First-principles data

## ordered Cd$_{0.8}$Hg$_{0.2}$Te in Imm2
PBEsol results
wavenumber of the lowest-lying optical phonon at the Brillouin zone centre (negative if imaginary): 22.99 cm^-1
isotropic average of the lattice thermal conductivity tensor at room temperature: 2.161 W/m·K
mean κ$_{lat}$ of the monoisotopic crystal at room temperature: 2.174 W/m·K

## KBrF2 in P63/mmc
r2SCAN+D3(BJ) results
static dielectric constant ε$_{0}$: 5.1

## HfSnSe$_{2}$Te$_{2}$ in C2/m
HISS results
calculated energy band gap: 0.00 eV

## NaZr$_{2}$BiTe$_{2}$ in R-3m
rMS-RPBEl results
V/N: 28.4 A^3/atom

## InAl$_{3}$P$_{3}$As in Pmm2, at 3 gigapascals
PBEsol results
wavenumber of the lowest-lying optical phonon at the Brillouin zone centre (negative if imaginary): 67.36 cm^-1
direction-averaged optical dielectric constant: 9.070
long-wavelength refractive index n$_{∞}$ averaged over polarisation directions: 3.012

## TaZr3Mo3Al in R3
SCAN results
density of states within about 0.2 eV of the Fermi energy: 0.947 states/eV per atom

## Ta$_{3}$Se$_{2}$ in I4/mmm
LDA results
remark: doubtful: it includes the strain energy of another functional's geometry
ΔH$_{f}$: -0.48 eV/atom

## TiSiC$_{2}$ in P-4m2
r²SCAN results
electron band mass: 0.52 m₀

## HfNi3 in Pm-3m
PBEsol+DMFT results
largest screened d-shell local moment in the paramagnetic phase: 0.035 Bohr magnetons
largest unscreened (instantaneous) d-shell local moment: 1.015 Bohr magnetons
quasi-particle mass in units of the bare band mass: 1.129

## TiSnS2Te2 in P3m1
HSE06+D3(BJ) results
ΔH$_{f}$: -0.71 eV/atom

## ZnTeO$_{4}$ in P2/c
MACE-MPA-0 (machine-learned potential) results
V/N: 11.7 A^3/atom

## TlSnBr3 in R-3
optB86b-vdW results
calculated lowest direct band-gap energy E$_{dir}$: 2.421 eV

## PdMn3B2 in Fmm2
r²SCAN results
V/N: 10.8 A^3/atom

## WAg2Cu in I4/mmm
HSE06 results
density of states within about 0.2 eV of the Fermi energy: 0.521 states/eV per atom
avg. Fermi velocity v$_{F}$: 4.258 10⁵ m/s

## CuAu-I-type MnPd, uniaxial strain ε = -2.25% along [110]
HSE06 results
calculated energy band gap: 0.00 eV

## NbIr$_{7}$ in Fm-3m, fixed ZrIr$_{7}$ cell
HSE06 results
density of states within about 0.2 eV of the Fermi energy: 0.660 states/eV per atom